1. bare Ru(0001), surface Ru atom (bonded to H and 9 Ru; level with the adsorbate-free surface's top heavy atom; one of 3 alike) beside adsorbed atomic H, coverage 0.99 per nm²: RPBE ΔSCF on r2SCAN+rVV10 geometries core-level Ru 3d5/2 binding energy (from the Fermi level, calibrated to one measured line) 279.68 eV, core-level Ru 3d5/2 binding-energy shift (relative to the substrate's own line) -0.31 eV
2. bare RuAl (110) substrate, surface Ru atom (bonded to 6 Al and 4 Ru, and to N of the adsorbate; 0.1 Å above the adsorbate-free surface's top heavy atom) beside intact adsorbed aniline, 1.00 nm⁻² coverage: RPBE ΔSCF on r2SCAN+rVV10 geometries (remark: its lab check passed, but had no case like this; its calibration, in a metal, may not carry over) core-level Ru 3d5/2 binding energy (from the Fermi level, calibrated to one measured line) 278.82 eV